Simulation summary

Rh/Si/Rh sandwich with fcc (111) leads and an Si coverage of 12.4 atoms/nm², order bottom → top, close-packed rows parallel, leads in twin relation by r²SCAN (remark: an idealized interface; a lower structure may exist) -> silicon net Bader charge per unit area 14.6 e/nm²
Ir/Si/Ir sandwich with fcc (111) leads and an Si coverage of 12.1 atoms/nm², order bottom → top, close-packed rows parallel, leads in twin relation by r²SCAN (remark: an idealized interface) -> silicon net Bader charge per unit area 18.3 e/nm²